monoclinic Al$_8$C$_2$S$_7$O in Cm, under biaxial strain of +1.5% in the (010) plane
functional: MS-PBEl
volume: 19.5 Å³/atom